First-principles data

We ran PBEsol on a (101)-oriented surface of defect stannite In<sub>2</sub>ZnSe<sub>4</sub> in I-42m (10.2 Å thick) and found that its surface energy σ is 0.51 J m-2.
When V<sub>Ge</sub>[0] (site 2 of 2) in ST12 Ge (24-atom host supercell, chemical potentials taken from the elemental phases) is calculated with GFN1-xTB (tight binding), the formation enthalpy is 1.08 eV.
We ran PBE on the (010) surface of AgCuS in Cmcm (3.4 Å film) and found that its surface energy σ is 0.17 J m-2.
We ran HSE06@PBE on a sheet of WMoSe2Te2 in Cm (2 layers) and found that its ionisation energy is 4.97 eV.
We ran MEAM (force field) on a (001)-oriented surface of monoclinic Cu<sub>3</sub>Ni<sub>2</sub> in C2/m (4.0 Å thick) and found that its surface energy σ is 1.80 J m-2.
We ran PBE on a (001)-oriented surface of cubic RuTe<sub>2</sub> (6.5 Å thick) and found that its mean NN distance is 2.586 angstrom, its slab thickness between the outermost nuclei is 4.795 angstrom and its closest atom–atom distance is 2.574 angstrom.
We ran rVV10 on a (110) film of ScS (about 9 Å thick, with Pb for the outermost Sc) and found that its DOS within ~0.2 eV of E<sub>F</sub> is 0.444 states/eV per atom.
We ran PET-OMAD-S (machine-learned potential) on the (100) surface of In5P3Sb2 in Imm2 (8.6 Å film) and found that its surface energy σ is 0.52 J m-2.
We ran LDA on a (010)-oriented surface of pyrite-type PdSe<sub>2</sub> (9.4 Å thick) and found that its DOS within ~0.2 eV of E<sub>F</sub> is 0.419 states/eV per atom.
When a (001)-oriented surface of rutile VO<sub>2</sub> (4.3 Å thick) is calculated with r2SCAN, the net magnetization is 0.11 μ_B/atom.
When a (110) surface slab of BP (thickness ≈ 10 Å, Sb substituted for the outermost P) is calculated with WC, the vacuum work function is 4.05 eV.
When an isolated sheet of rhombohedral Bi<sub>2</sub>Te<sub>3</sub> in R-3m (number of layers: 3) is calculated with PBE+D3(BJ), the ionisation energy is 4.89 eV. When Bi2Te3 (R-3m) is measured, the ionisation energy is 5.3 eV (photoemission threshold).
When C substituting for N (site 4 of 8) in Ge3Si3N8 in Cc (1 in 16) is calculated with PBE, the a-axis length is 8.155 angstrom, the unit-cell parameter b is 14.09 angstrom, the cell length c is 5.763 angstrom, the mean dopant–neighbour distance over the 3 closest atoms is 1.877 angstrom and the change in cell volume per atom is 1.005 %.
When GeSn5N8 in Pm is calculated with PET-OMAD-S (machine-learned potential), the volume is 15.5 Å3/atom.
When the (10-10) surface of hcp Hf in P63/mmc (8.2 Å film) is calculated with MACE-MPA-0 (machine-learned potential), the surface energy σ is 1.82 J m-2.
When a (001) film of IrCoSi2 (about 9 Å thick, with Pt for the outermost Ir) is calculated with PBE, the mean NN distance is 2.369 angstrom, the thickness d from the bottommost to the topmost atom is 7.631 angstrom and the substituent–host NN distance in the slab is 2.397 angstrom.